Computed values

A free-standing 2D crystal of SbVS4 (P2/m, #10) (thickness 1 layer) was studied in r²SCAN+D3(BJ), where its mean distance to the nearest neighbour equals 2.401 Å, its height between the outermost atoms equals 2.837 Å, its lattice constant a equals 3.475 Å and its lattice constant b equals 6.269 Å.